Calculated properties

Crystal & Space group & Case & Theory & Remark & Result & experiment \\
\hline
ordered PbZr0.5Ti0.5O3 & R3m, #160 & under biaxial strain of +0.5% in the (0001) plane & LDA & - & directional harmonic mean hole mass ⟨1/m_h*⟩⁻¹ 0.627 m_e & - \\
ordered In0.2Ga0.8P & R3m, #160 & at p = 1 GPa & PBE & - & directional harmonic mean hole mass ⟨1/m_h*⟩⁻¹ 0.230 m_e & - \\
tin oxide (SnO2) & P6_222, #180 & - & WC & doubtful & directional harmonic mean hole mass ⟨1/m_h*⟩⁻¹ 5.234 m_e & - \\
SrPbTiSnO6 & P4mm, #99 & - & PBE & doubtful & directional harmonic mean hole mass ⟨1/m_h*⟩⁻¹ 1.408 m_e & - \\
ordered LiTa0.5Nb0.5O3 & R3, #146 & under biaxial strain of -2% in the (0001) plane & PBE & - & directional harmonic mean hole mass ⟨1/m_h*⟩⁻¹ 1.780 m_e; energy relative to the unstrained structure 6.736 meV per atom; average in-plane stress (σ_xx + σ_yy)/2 (tensile > 0) -4.740 GPa & - \\
SnPtS4 & P-3m1 & +2.25% biaxial strain in the (0001) plane, other dimensions held & PBE+D3(BJ) & - & directional harmonic mean hole mass ⟨1/m_h*⟩⁻¹ 1.431 m_e; energy relative to the unstrained structure 12.24 meV per atom; average in-plane stress (σ_xx + σ_yy)/2 (tensile > 0) 4.359 GPa & - \\
BaSrTi2O6 & P4/mmm & +2.4% uniaxial strain along [100] & RPBE & - & directional harmonic mean hole mass ⟨1/m_h*⟩⁻¹ 1.239 m_e; energy relative to the unstrained structure 6.019 meV per atom; applied uniaxial stress (σ > 0 for tension) 6.089 GPa & - \\
ilmenite-type LiAsO3 & - & - & r²SCAN+D4 & - & directional harmonic mean hole mass ⟨1/m_h*⟩⁻¹ 2.843 m_e & - \\
ordered GaP0.75As0.25 & Cm, #8 & uniaxial strain ∥ [010]: -1.5% & SCAN & - & directional harmonic mean hole mass ⟨1/m_h*⟩⁻¹ 0.192 m_e & - \\
Ga3AlN4 & Cm & -3% uniaxial strain along [001] & PBEsol & - & directional harmonic mean hole mass ⟨1/m_h*⟩⁻¹ 0.528 m_e; energy relative to the unstrained structure 9.367 meV per atom; applied uniaxial stress (σ > 0 for tension) -8.781 GPa & - \\
InB3N2As2 & Imm2, #44 & - & PBE+D3(BJ) & doubtful & directional harmonic mean hole mass ⟨1/m_h*⟩⁻¹ 0.485 m_e & - \\
PbGe2Si3N8 & Pm, #6 & - & PBEsol & doubtful & directional harmonic mean hole mass ⟨1/m_h*⟩⁻¹ 1.493 m_e & - \\
ordered Rb0.75Li0.25Ge & Pnma, #62 & fixed K3LiGe4 cell & PBEsol & doubtful & directional harmonic mean hole mass ⟨1/m_h*⟩⁻¹ 0.618 m_e & - \\
ordered Ba0.5Ca0.5TiO3 & Amm2, #38 & - & PBE & - & directional harmonic mean hole mass ⟨1/m_h*⟩⁻¹ 1.349 m_e & - \\
Bi2Te2Se & - & nanosheet & WC & - & directional harmonic mean hole mass ⟨1/m_h*⟩⁻¹ 0.491 m_e & - \\
ordered MoSe0.5S1.5 & - & nanosheet, uniaxial Δa/a_0 = +1.6% at fixed transverse dimensions, with a the shortest lattice vector & PW91 & doubtful & directional harmonic mean hole mass ⟨1/m_h*⟩⁻¹ 0.578 m_e & - \\
ordered Al0.5Ga0.5BN2 & Amm2, #38 & uniaxial strain ∥ [001]: +1% & PW91 & - & directional harmonic mean hole mass ⟨1/m_h*⟩⁻¹ 0.639 m_e & - \\
Li3PS2Se2 & P-42_1m, #113 & Cmm2 chemical order, 29% hetero-pairs & PBE & doubtful & directional harmonic mean hole mass ⟨1/m_h*⟩⁻¹ 1.578 m_e & - \\
PbGeO2 & P4/nmm, #129 & - & r2SCAN & - & directional harmonic mean hole mass ⟨1/m_h*⟩⁻¹ 1.669 m_e & - \\
Mg3Zn2CdS3Se3 & P31m, #157 & - & PBEsol+U & - & directional harmonic mean hole mass ⟨1/m_h*⟩⁻¹ 0.365 m_e & - \\
C40 CrSi2 & - & - & optB88-vdW & - & directional harmonic mean hole mass ⟨1/m_h*⟩⁻¹ 1.112 m_e & hole mass = 3.2 m_e (C40, density-of-states) \\
cubic perovskite CsSrF3 & - & - & PBEsol & doubtful & directional harmonic mean hole mass ⟨1/m_h*⟩⁻¹ 1.557 m_e & - \\
ordered Sc0.5In0.25Al0.25N & R3m, #160 & - & PBEsol & - & directional harmonic mean hole mass ⟨1/m_h*⟩⁻¹ 0.604 m_e & - \\
ordered In0.1Ga0.1Al0.8As & Cm, #8 & - & PBE+D3(BJ) & - & directional harmonic mean hole mass ⟨1/m_h*⟩⁻¹ 0.396 m_e & - \\